* Ni5Si3 in Cmmm: r²SCAN interband ε2 (3 eV) 10, interband ε2 (5 eV) 9.2
* TiNiAl2 in #123: r²SCAN interband ε2 (3 eV) 15, interband ε2 (5 eV) 10
* Sr2LaAg6 in #191: r²SCAN interband ε2 (0.5 eV) 56, interband ε2 (0.75 eV) 30, interband ε2 (1 eV) 23, interband ε2 (1.25 eV) 21, interband ε2 (1.5 eV) 15, interband ε2 (2 eV) 12
* YPtAl in Pnma: r²SCAN interband ε2 (3 eV) 10, interband ε2 (5 eV) 7.2
* ScRhCuIn in #216: r²SCAN interband ε2 (3 eV) 15, interband ε2 (5 eV) 6.2
* BaPd2GeAs in #139: r²SCAN interband ε2 (3 eV) 6.9, interband ε2 (5 eV) 6.8
* TiRhPtIn in #119: r²SCAN interband ε2 (0.5 eV) 46, interband ε2 (0.75 eV) 34, interband ε2 (1 eV) 28, interband ε2 (1.25 eV) 24, interband ε2 (1.5 eV) 19, interband ε2 (2 eV) 30
* La2Pd3Zn2 in Cmcm: r²SCAN interband ε2 (3 eV) 13, interband ε2 (5 eV) 6.2
* LaSc5In6 in #71: r²SCAN interband ε2 (3 eV) 12, interband ε2 (5 eV) 9.8
* Ta3Nb2B6 in #65: r²SCAN interband ε2 (3 eV) 15, interband ε2 (5 eV) 12
* YFeBC in #129: r²SCAN interband ε2 (3 eV) 11, interband ε2 (5 eV) 5.0
* TaPt2Cu in #59: r²SCAN interband ε2 (3 eV) 19, interband ε2 (5 eV) 12
* Sc8As3PSe3 in #166: r²SCAN interband ε2 (0.5 eV) 39, interband ε2 (0.75 eV) 21, interband ε2 (1 eV) 17, interband ε2 (1.25 eV) 9.6, interband ε2 (1.5 eV) 7.4, interband ε2 (2 eV) 4.2
* Ti8Al4CN3 in #164: r²SCAN interband ε2 (0.5 eV) 39, interband ε2 (0.75 eV) 28, interband ε2 (1 eV) 28, interband ε2 (1.25 eV) 25, interband ε2 (1.5 eV) 21, interband ε2 (2 eV) 15
* Ca2Ag5Zn2 in #123: r²SCAN interband ε2 (3 eV) 2.9, interband ε2 (5 eV) 4.1
* YNi3As2 in #164: r²SCAN interband ε2 (0.5 eV) 45, interband ε2 (0.75 eV) 45, interband ε2 (1 eV) 20, interband ε2 (1.25 eV) 9.3, interband ε2 (1.5 eV) 8.9, interband ε2 (2 eV) 12